the Pd-doped Σ27(115)[1-10] STGB in fcc Cu (Cu substitutional site, 2.6 Å off the boundary plane, 1 solute/1.00 nm²) was studied in r2SCAN (remark: this method missed its lab check), where its segregation energy from a substitutional site in bulk Cu (negative if bound) equals -0.03 eV.